Calculations on Bi₈Mo₇Se₁₄S₁₂ (R3, rhombohedral) with r2SCAN+rVV10 yield a lowest formation energy of an AB + BA antisite defect pair of 7.11 eV.

Calculations on MnSiTe3 (Cc) with r2SCAN yield a lowest formation energy of an AB + BA antisite defect pair of 1.05 eV.

Calculations on La3Cu3As4 (I-43d) (elements: metals) with r2SCAN+rVV10 (remark: another defect is cheaper) yield a lowest formation energy of an AB + BA antisite defect pair of 4.28 eV.

Calculations on Th₃SbN₃ (P4₂/mnm, tetragonal) (elements: metals) with r2SCAN yield a lowest formation energy of an AB + BA antisite defect pair of 6.46 eV.

Calculations on Hf4InN (P2/m) with r2SCAN yield a lowest formation energy of an AB + BA antisite defect pair of 0.81 eV.

With HSE06, we obtain for Ba₂Cu₂ThSe₅ (C2/m, monoclinic) (elements: metals) (remark: another defect is cheaper) a lowest formation energy of an AB + BA antisite defect pair of 1.51 eV.

Calculations on RbBa₃NbO₆ (R3̄c, rhombohedral) (elements: metals) with r2SCAN yield a lowest formation energy of an AB + BA antisite defect pair of 0.38 eV.

With r2SCAN, we obtain for YGe₂ (Cmcm, orthorhombic) (elements: metals) a lowest formation energy of an AB + BA antisite defect pair of 2.20 eV.

With r2SCAN, we obtain for InNbN₂ (P6₃/mmc, hexagonal) (elements: metals) a lowest formation energy of an AB + BA antisite defect pair of 2.72 eV.

With r2SCAN, we obtain for SrOsAl₄ (Pmma, orthorhombic) (elements: metals) a lowest formation energy of an AB + BA antisite defect pair of 2.05 eV.

With r2SCAN, we obtain for Sr3GeN3 (R-3) a lowest formation energy of an AB + BA antisite defect pair of 3.67 eV.

With r2SCAN+rVV10, we obtain for GeOsSe (Pmn2₁, orthorhombic) (elements: metals) a lowest formation energy of an AB + BA antisite defect pair of 5.11 eV.

With r2SCAN, we obtain for Cu2ZnSnSe3S (P1) a lowest formation energy of an AB + BA antisite defect pair of 0.19 eV.

With r2SCAN+rVV10, we obtain for Al₃SbP₂ (Cc, monoclinic) a lowest formation energy of an AB + BA antisite defect pair of 3.40 eV.

With r2SCAN, we obtain for Sm₂MgSi₂ (P4/mbm, tetragonal) (elements: metals) a lowest formation energy of an AB + BA antisite defect pair of 2.35 eV.

Calculations on GaHf₄S₈ (R3̄m, rhombohedral) with r2SCAN yield a lowest formation energy of an AB + BA antisite defect pair of 2.18 eV.